Formula  Symmetry  Method  Result
hR24-tungsten triboride  R-3m  HSE06 hybrid DFT  average DOS within approximately ±0.2 eV of the Fermi level 0.083 states/eV per atom
YPt2Li  I4/mmm  HSE06 hybrid DFT  average DOS within approximately ±0.2 eV of the Fermi level 0.268 states/eV per atom; mean Fermi speed 8.796 10⁵ m/s